Simulation summary

| crystal | space group | case | theory | remark | result |
|---|---|---|---|---|---|
| rhombohedral InGaN2 | R3m | (11-20)-oriented surface, slab thickness = 5.1 Å | GGA-PBE | - | mean NN distance 1.952 Å; separation of the film's two opposite outermost atomic planes 3.697 Å; shortest nearest-neighbor distance 1.869 Å |
| C | R-3m | sheet, 2 layers | rev-vdW-DF2 | - | mean NN distance 1.423 Å; height difference Δz between the highest and lowest atoms 3.579 Å; avg. interlayer spacing 3.579 Å |
| tetragonal copper monoxide | P42/mmc | (101)-oriented surface, slab thickness = 7.6 Å | GGA-PBEsol | - | mean NN distance 1.856 Å; separation of the film's two opposite outermost atomic planes 6.055 Å; shortest nearest-neighbor distance 1.818 Å |
| α-quartz silicon(IV) oxide | P3221 | (0001)-oriented surface, slab thickness = 9.1 Å | GGA-PBEsol | - | mean NN distance 1.595 Å; separation of the film's two opposite outermost atomic planes 8.162 Å; shortest nearest-neighbor distance 1.525 Å |
| tetragonal strontium titanium trioxide | - | (100)-oriented surface, slab thickness = 5.6 Å | GGA-PBE | - | mean NN distance 1.978 Å; separation of the film's two opposite outermost atomic planes 4.712 Å; shortest nearest-neighbor distance 1.783 Å |
| gamma′-Co3Al | - | (111)-oriented surface, slab thickness = 4.1 Å | GGA-PBEsol | - | mean NN distance 2.394 Å; separation of the film's two opposite outermost atomic planes 2.456 Å; shortest nearest-neighbor distance 2.355 Å |
| BeFeCoSi | F-43m | (110) surface, 7.5 Å film | GGA-PBEsol | doubtful | mean NN distance 2.273 Å; separation of the film's two opposite outermost atomic planes 5.689 Å; shortest nearest-neighbor distance 2.257 Å |
| orthorhombic Ni3Sn | Pmmn | (100)-oriented surface, slab thickness = 8.4 Å | GGA-PBEsol | - | mean NN distance 2.519 Å; separation of the film's two opposite outermost atomic planes 6.631 Å; shortest nearest-neighbor distance 2.487 Å |
| tetragonal KFe2As2 | I4/mmm | (101)-oriented surface, slab thickness = 7.2 Å | GGA-PBE | - | mean NN distance 2.519 Å; separation of the film's two opposite outermost atomic planes 6.261 Å; shortest nearest-neighbor distance 2.291 Å |
| monoclinic PdCu5 | C2/m | (100)-oriented surface, slab thickness = 12.7 Å | GGA-PBE | - | mean NN distance 2.561 Å; separation of the film's two opposite outermost atomic planes 10.67 Å; shortest nearest-neighbor distance 2.524 Å |
| tetragonal Bi2OS2 | P4/nmm | ultrathin sheet, 1L nanosheet | r2SCAN+D3(BJ) | - | mean NN distance 2.491 Å; height difference Δz between the highest and lowest atoms 10.93 Å; a-axis length 3.938 Å |
| TiMo | - | (010)-cut slab, approx. thickness: 12 Å, orientation: {110} (parent cubic basis), substitution: Al for outermost Ti | GGA-PBE | - | mean NN distance 2.655 Å; height difference Δz between the highest and lowest atoms 9.533 Å; d_NN between a substituted site and the rest of the film 2.702 Å |
| tetragonal MnFeO2 | I41/amd | (001)-oriented surface, slab thickness = 8.9 Å | GGA-PBE | - | mean NN distance 2.154 Å; separation of the film's two opposite outermost atomic planes 6.836 Å; shortest nearest-neighbor distance 2.118 Å |
| monoclinic TiGeSi | C2/c | (001)-oriented surface, slab thickness = 10.8 Å | GGA-PBEsol | - | mean NN distance 2.551 Å; separation of the film's two opposite outermost atomic planes 9.009 Å; shortest nearest-neighbor distance 2.477 Å |
| cubic cobalt metal | Fm-3m | (001)-oriented surface, slab thickness = 8.7 Å | GGA-PBEsol | - | mean NN distance 2.418 Å; separation of the film's two opposite outermost atomic planes 6.835 Å; shortest nearest-neighbor distance 2.408 Å |
| rhombohedral PbSi9 | R3m | (11-20)-oriented surface, slab thickness = 4.0 Å | GGA-PBE | - | mean NN distance 2.365 Å; separation of the film's two opposite outermost atomic planes 3.626 Å; shortest nearest-neighbor distance 2.278 Å |
| rhombohedral CdZnTe2 | R3m | (11-20)-oriented surface, slab thickness = 9.0 Å | GGA-PBE | - | mean NN distance 2.690 Å; separation of the film's two opposite outermost atomic planes 7.566 Å; shortest nearest-neighbor distance 2.628 Å |
| rocksalt barium monosulfide | - | (110)-oriented surface, slab thickness = 13.3 Å | DFT-LDA | - | mean NN distance 3.041 Å; separation of the film's two opposite outermost atomic planes 10.93 Å; shortest nearest-neighbor distance 3.008 Å |
| tetragonal LaAuAl3 | I4mm | (100)-oriented surface, slab thickness = 4.4 Å | GGA-PBE | - | mean NN distance 2.735 Å; separation of the film's two opposite outermost atomic planes 2.326 Å; shortest nearest-neighbor distance 2.603 Å |
| tetragonal SrCu2Sb2 | P4/nmm | (100)-oriented surface, slab thickness = 11.5 Å | GGA-PBE | - | mean NN distance 2.762 Å; separation of the film's two opposite outermost atomic planes 9.549 Å; shortest nearest-neighbor distance 2.581 Å |
| rocksalt zirconium(III) nitride | - | (110)-oriented surface, slab thickness = 4.8 Å | GGA-PBEsol | - | mean NN distance 2.208 Å; separation of the film's two opposite outermost atomic planes 3.078 Å; shortest nearest-neighbor distance 2.190 Å |
| monoclinic OsRuAl4 | C2/m | (100)-oriented surface, slab thickness = 8.4 Å | GGA-PBEsol | - | mean NN distance 2.579 Å; separation of the film's two opposite outermost atomic planes 6.805 Å; shortest nearest-neighbor distance 2.571 Å |
| tetragonal Fe2Ni | I4/mmm | (110)-oriented surface, slab thickness = 3.5 Å | GGA-PBE | - | mean NN distance 2.416 Å; separation of the film's two opposite outermost atomic planes 1.675 Å; shortest nearest-neighbor distance 2.394 Å |
| monoclinic Mo2S3Se | Pm | ultrathin sheet, 1L nanosheet | PBE+D3(BJ) | - | mean NN distance 2.421 Å; height difference Δz between the highest and lowest atoms 3.540 Å; a-axis length 3.184 Å; b 11.01 Å |